Q: What does r2SCAN give for substitutional calcium on the aluminum site paired with a vacant nitrogen site in aluminium nitride (AlN) (charge +2)?
A: The mean QTAIM charge q(N) of 2 atoms 3.5 Å from the centre of the defect is -2.40 e and the Bader charge of one N atom 5.0 Å from the defect center is -2.44 e.

Q: What does r2SCAN give for scandium trialuminide (Al₃Sc) (Pm3̄m, cubic) (L12 structure, under a constant hydrostatic tension of 2 GPa, in tension along [111], other stresses relaxed, stress and strain counted from the hydrostatic state)?
A: The length of the most stretched Al–Al bond at 12.5% tensile strain is 3.145 Å, the length of the most stretched Al–Al bond at 15% tensile strain is 3.195 Å, the length of the most stretched Al–Al bond at 17.5% tensile strain is 3.244 Å, the length of the most stretched Al–Al bond at 20% tensile strain is 3.295 Å and the length of the most stretched Al–Al bond at 22.5% tensile strain is 3.345 Å.

Task: estimate the HSE06 on r²SCAN geometries result for an O atom (bonded to 1 In, 1 Ga and 1 Zn; to 2 In and 2 Zn without the defect; 3.18 Å from the defect) at an O vacancy (charge +2; the missing O was bonded to 1 In and 2 Ga; nearest metals In at 1.9 Å, Ga at 2.2 Å, Ga at 2.7 Å, Ga at 3.4 Å and Ga at 3.5 Å) in amorphous mixed oxide of indium, gallium and zinc in the atomic proportions 3:2:1 (remark: such values missed their lab check; a learned potential made the glass; includes a lasting rearrangement of the glass).
Answer: ¹⁷O quadrupolar coupling constant C_Q 5.03 MHz

Q: What does HSE06 give for Ti on Hf's site next to Zr on Hf's site in HfO2 (Pca21) (charge -1, spin 1/2, about C1 symmetry, nucleus: Ti with 7 O at 2.03 to 2.39 Å, part of the defect and with the most spin) (remark: transition-metal guests' couplings missed their lab check; much of the isotropic part may be the PAW potential's error; the electron may be partly the host's own; the orbital term is left out, and may be large)?
A: The ⁴⁷Ti isotropic hyperfine coupling constant is 44.3 MHz.

Q: What does HSE06 give for an O vacancy near the interface of SiO₂ on strain-relaxed Si₀.₂₅Ge₀.₇₅(001) (4.0 Å into the amorphous SiO2 from interface 1, at a site bonded to 2 Si) (remark: one site in one model; shallow levels aren't counted)?
A: The q (E_VBM ≤ E_F ≤ E_CBM, Si₀.₂₅Ge₀.₇₅) is 0.00 e.

Task: estimate the r2SCAN result for an In atom (with a share of the trapped electrons; neighbours O at 2.16, 2.18, 2.19, 2.25 and 2.53 Å; nearest metal In at 2.85 Å; 3.92 Å from the defect) at interstitial H (charge -1; as a hydroxyl; nearest metals In at 2.6 Å, In at 2.7 Å, In at 2.8 Å, In at 3.5 Å and In at 3.6 Å) in In₂O₃ in the amorphous state (remark: a learned potential made the glass; the structure isn't a minimum in HSE06; it may ionize in a larger cell; metals trap two of the electrons, and in HSE06 such forms are almost never as stable as charge +1; includes a lasting rearrangement of the glass).
Answer: defect-induced increase in the s-electron population of the atom's sphere 0.05

Task: estimate the HSE06 + one-dimensional multiphonon theory result for substitutional carbon on the lanthanum site in hexagonal lanthanum sesquioxide (net spin 0 μB at charge +1 and 1 μB at charge 0) (remark: one charge is never the lowest (negative U); from an extrapolated curve; such values missed their lab check badly, and real capture can be far faster).
Answer: electron capture cross section by direct multiphonon emission at 300 K for the defect in charge state +1 1.1e-14 cm², electron capture cross section by direct multiphonon emission at 150 K for the defect in charge state +1 5.9e-15 cm², electron capture cross section by direct multiphonon emission at 450 K for the defect in charge state +1 1.3e-14 cm², C_n (300 K, direct multiphonon capture, defect charge q = +1 before capture) 1.2e-07 cm³/s and E_σ for electron capture near 300 K, initial charge state q = +1 0.02 eV

Q: What does r2SCAN give for the Σ3 (111)[11̄0] symmetric tilt grain boundary in fcc Ag (pulled along its normal at 0 K with the lateral lattice held, 12-site bicrystal 2.9 Å across at its narrowest with boundaries 14 Å apart, 450 eV cutoff, strain counted from the clean bicrystal's length, tension positive) (remark: not fully relaxed)?
A: The normal stress σ at a strain of 18.75% is 9.1 GPa, the normal stress σ at a strain of 19.5% is 8.2 GPa and the normal stress σ at a strain of 24% is 8.9 GPa.

Q: What does HSE06 give for a substitutional nitrogen dopant paired with oxygen at an interstitial site in germanium (Ge) (at the measured lattice, charge 0, C1 symmetry, local vibrational mode: the highest of 4, an asymmetric Ge-O-Ge stretch) (remark: the cell may be too small)?
A: The harmonic vibrational frequency (64-site supercell, single k-point) is 867 cm⁻¹.

Task: estimate the RPBE//rev-vdW-DF2 result for the reaction Ru(chd)(CO)3* → Ru(chd)(CO)2* + CO* on Ru(10-15) precovered with 5.9 CO per nm² (1.69 nm² cell, chd: 1,3-cyclohexadiene) (remark: the clean surface was searched harder than the layer; it binds differently on the clean surface).
Answer: change in transition-state energy from the clean surface, with both energies relative to the gas 0.95 eV

Q: What does LC-ωPBE-D3(BJ)/SMD//B3LYP-D4 give for the aqueous cleavage of the Si-N bond of Si(OPO(OH)2)(OH)2-NHSiH3 (a cluster model of nitride in phosphoric acid) by water (helped by NH3) (3 further explicit waters, etchant at 1 mol/L, associative path) (remark: this method missed its lab check; ωB97M-V's Si-N barriers are far below those from measured etch rates)?
A: The effective activation Gibbs energy at 25 °C (maximum rise above the lowest preceding minimum, reactants included) is 51.1 kJ mol⁻¹ and the log10 of the pseudo-first-order Eyring rate constant per bond in s⁻¹ at 25 °C and 1 mol/L etchant is 3.8.

Q: What does PBEsol on r²SCAN geometries give for Ge in solid solution in zirconium boride (ZrB₂) (P6/mmm, hexagonal) (rich limits set by the pure elements or spontaneous vacancies, ignoring other compounds) (remark: not checked against measurements; may not be converged with the cell's size; this route is in doubt)?
A: The activation energy for interstitial diffusion at equilibrium under Zr-rich conditions, referenced to the most stable site is 11.74 eV and the activation energy for interstitial diffusion at equilibrium under B-rich conditions, referenced to the most stable site is 10.27 eV.

Q: What does binary-encounter-Bethe (BEB) theory on G0W0 levels//ωB97X-D3(BJ) give for gaseous Zr(NMe2)3(O2CH) (name: tris(dimethylamido)(formato)zirconium) (remark: not checked against measurements)?
A: The rate coefficient for ionization by electron impact (Maxwell–Boltzmann distribution, k_BT_e = 2 eV) is 1.3e-15 m³/s, the rate coefficient for ionization by electron impact (Maxwell–Boltzmann distribution, k_BT_e = 3 eV) is 8.8e-15 m³/s, the rate coefficient for ionization by electron impact (Maxwell–Boltzmann distribution, k_BT_e = 5 eV) is 5.2e-14 m³/s and the rate coefficient for ionization by electron impact (Maxwell–Boltzmann distribution, k_BT_e = 10 eV) is 2.5e-13 m³/s.

Task: estimate the optB88-vdW//rev-vdW-DF2 result for the rearrangement of adsorbed Ta(CH₃O)(NH₂) to adsorbed Ta(CH₃OH)(NH) on the N-terminated (101̄1) surface of ε-TaN (remark: this method puts whole depositions too far uphill).
Answer: reaction energy for separately adsorbed reactants and products 1.13 eV

Task: estimate the harmonic transition-state theory on rev-vdW-DF2 result for the reaction Mo(PF3)6* → Mo(PF3)5* + PF3* on Mo(110) precovered with 6.8 O per nm² (1.75 nm² cell) (remark: this method missed its lab check on clean surfaces' barriers; a bond is so stretched that an adsorbate may be little more than its pieces).
Answer: common logarithm of the rate constant of the back reaction in s⁻¹ per site, at 300 °C and unit coverages -5.3

Task: estimate the harmonic transition-state theory on r²SCAN+rVV10//rev-vdW-DF2 result for the reaction Pt(MeCp)(CH3)* → Pt(CH3)* + (MeCp)* on Pt(111) (remark: the same calculation in rev-vdW-DF2 missed its lab check on barriers; an adsorbate's ring lies on the surface, and has nearly left its metal).
Answer: log10 k_f(200 °C) in s⁻¹ 8.2, log10 k_f(300 °C) in s⁻¹ 9.1 and log10 k_f(400 °C) in s⁻¹ 9.8

Task: estimate the DD-RSH-CAM result for substitutional nickel on the germanium site in rutile germanium(IV) oxide (remark: this method missed its lab check on levels).
Answer: spectral width of the emission at T = 300 K (h⁺ capture, initial q = -2) 0.69 eV

Q: What does r2SCAN give for (001) cleavage of titanium monosilicide (TiSi) (Pnma, orthorhombic) (FeB-type structure, axes b < c < a, cut between atomic planes 1.28 Å apart, with Ti outermost on both sides)?
A: The surface broken bond density D_b is 33.8 per nm² and the longitudinal modulus along the plane normal is 324 GPa.

Task: estimate the RPBE on r²SCAN geometries result for substitutional lanthanum on the silicon site in dipalladium silicide (Pd₂Si) (P6̄2m, hexagonal) (the lowest of the inequivalent sites) (remark: not checked against measurements).
Answer: heat of solution of lanthanum (references: bulk La and bulk Si) 0.56 eV

Q: What does LC-ωPBE-D3(BJ)/SMD//B3LYP-D4 give for the aqueous reaction of water with the SiGe model cluster Si(GeH₃)(OH)F-GeH₃ that breaks the Si–Ge bond (3 further explicit waters, in pure water, associative path) (remark: this method missed its lab check; the change with temperature is unreliable; ωB97M-V's barriers for Ge and SiGe are far above those from measured etch rates)?
A: The common logarithm of the transition-state theory (TST) rate per bond per second in pure water at 80 °C is -1.1 and the common logarithm of the transition-state theory (TST) rate per bond per second in pure water at 160 °C is -0.2.

Task: estimate the r2SCAN result for tungsten monocarbide (WC) (P6̄m2, hexagonal) (WC-type structure, in shear on (11-22) along [-1-123], other stresses relaxed).
Answer: initial shear modulus 332 GPa

Task: estimate the HSE06 result for a near-interface Si dangling bond backbonded to 2 Si + 1 O, SiO₂ on Si(001), model 3 (0.7 Å into the Si from interface 2, total charge 0, reaction: Si-H + HF → Si-F + H2) (remark: one path at one site in one model; an end point may not be fully relaxed; not checked against measurements).
Answer: E(initial) w.r.t. isolated passivated site (q = 0) + gas-phase HF 0.24 eV, E(TS) w.r.t. isolated passivated site (q = 0) + gas-phase HF 1.57 eV and ΔE(∞), reactants and products each at infinite separation -0.89 eV

Q: What does r²SCAN with semicore states give for an O atom (bonded to 4 In at 2.11 to 2.28 Å) (the lower in coupling of 2 such) in amorphous oxide of In and Zn in the atomic ratio 2:1 (defect-free, quenched sample 4) (remark: such values missed their lab check; a learned potential made the glass)?
A: The ¹⁷O quadrupolar coupling constant C_Q is 1.78 MHz.

Task: estimate the RPBE on rescaled r²SCAN geometries result for a freestanding (101̄1) thin film (t = 1.05 nm) of rhenium (Re) (P6₃/mmc, hexagonal) (10 atomic layers, both faces Re-terminated and cut 0.35 Å above the next layer) (remark: not checked against measurements).
Answer: excess energy with respect to bulk at 0 K 0.552 eV atom⁻¹ and excess energy normalized by the nominal surface area at 0 K 3.11 J/m2